compound & symmetry & theory & bulk modulus [GPa] \\
\hline
CuIn2PS2 & I-4m2 & r²SCAN & 71 \\
MoIr2 & C2/c & r²SCAN & 354 \\
Zn2NCl & Pna2_1 & r2SCAN+rVV10 & 57 \\
Sc4PtSb4 & P-43m & r²SCAN & 81 \\
Mg15TeSe2S12 & Imm2 & r²SCAN & 74 \\
Sr53Sn27 & F-43m & r²SCAN & 26 \\
AcWN3 & R3c & r2SCAN+rVV10 & 178 \\
ZrTiFeNiSb2 & I2_12_12_1 & r2SCAN+rVV10 & 147 \\
Mg3Mn2O6 & C2/m & r2SCAN+U & 125 \\
Heusler Co2VSi & - & r²SCAN & 242 \\
Mg2AlGe2P5 & I-4 & r²SCAN & 75 \\
Cs2CoF6 (cesium hexafluorocobaltate(IV)) & Fm-3m & r2SCAN+U & 19 \\
Cs2Li2SiO4 & P-1 & r²SCAN & 44 \\
Ca3Y2Si3O12 & Ia-3d & r²SCAN & 127 \\
CuBe2GaTe4 & Pmn21 & r2SCAN+rVV10 & 59 \\
TlInS2 & C2/c & r2SCAN+rVV10 & 25 \\
K4Ba4Bi4HfSn3O24 & Fmmm & r²SCAN & 137 \\
Zr16Cd5Ga5N8 & P-6m2 & r²SCAN & 135 \\
Sb2SeS2 & R-3m & r2SCAN+D4 & 34 \\
Mo2ZnN & P6_3/mmc & PBEsol & 201 \\
Gd2W4O15 & P2_1/c & r2SCAN+rVV10 & 49 \\
Sc5Te4Se4 & P-1 & r²SCAN & 39 \\
MgAl2ZrN4 & R-3m & r²SCAN & 189 \\
CsAs2Se3 & Pnma & r2SCAN+rVV10 & 18 \\